## BeZnGe2As4 (space group Pc), put: acceptor, on: cation, density: saturated, kelvin: 300, level: hse06-edges
py-sc-fermi, on r2SCAN's energies with HSE06's band edges results
common logarithm of the number of mobile holes per cubic centimetre at 300 K: 19.6
electron chemical potential at 300 K measured from the top of the valence band: -0.07 eV